Crystal & Space group & Case & Method & Remark & Result \\
\hline
ordered Cd$_{0.5}$Mg$_{0.5}$S & Pmn2$_1$ & +2.4% uniaxial strain along [001], other dimensions held & r2SCAN & - & lowest optical phonon at the zone centre (negative if imaginary) 51.03 cm⁻¹; mean electronic relative permittivity 4.516; long-wavelength refractive index (mean over directions) 2.125 \\
CaZrCo$_2$ & P4/mmm & - & HSE12 & doubtful & lowest optical phonon at the zone centre (negative if imaginary) 114.1 cm⁻¹ \\
InAlO$_3$ & Pm$\bar{3}$m & - & r2SCAN & - & volume 9.9 Å³ per atom \\
Li$_5$AgCu$_4$ & Cmmm & -2.25% uniaxial strain along [100], other dimensions held & r2SCAN & - & density of states within about 0.2 eV of the Fermi level 0.291 states/eV per atom; uniaxial stress, positive in tension -2.073 GPa \\
NiGe & Pm-3m & - & HSE06 & - & computed band gap 0.00 eV \\
LiScAlBiO$_6$ & R3 & +3% uniaxial strain along [1-100], other dimensions held & DD-r2SCANH & - & computed smallest direct gap 3.373 eV \\
ordered Cs$_{0.25}$Rb$_{0.5}$K$_{0.25}$I & Cmmm & - & r2SCAN & - & volume 51.0 Å³ per atom \\
ordered Cd$_{0.5}$Zn$_{0.5}$S$_{0.75}$Se$_{0.25}$ & Amm2 & - & Stillinger-Weber (force field) & without LO-TO splitting & highest zone-center phonon 436 cm⁻¹ \\